Formula & Method & Remark & Result \\
\hline
P63/mmc Ti2AlC(0001) on P-3m1 Ge2As2Te5(0001) & r²SCAN+rVV10 with HSE06 band edges & this method failed a lab check: a barrier's change between two metals on one substrate & electron barrier -0.06 eV; hole barrier 0.51 eV \\
Sr2NBr(0001)/PbTi3O7(001) heterojunction & r²SCAN+rVV10 with HSE06 band edges & - & valence offset (film less substrate) 0.71 eV; conduction offset (film less substrate) 0.30 eV \\
AgInSe2(101)/AgGaTe2(101) heterojunction, fit 2 & r²SCAN+rVV10 & not checked against measurements & valence offset (film less substrate) -0.50 eV; conduction offset (film less substrate) -0.77 eV \\
crystalline TiAlN2 on an Al2O3 substrate, interfacial oxygen 2 nm⁻² & r²SCAN with HSE06 band edges & a learned potential made the glass; doubtful & hole barrier 4.391 eV \\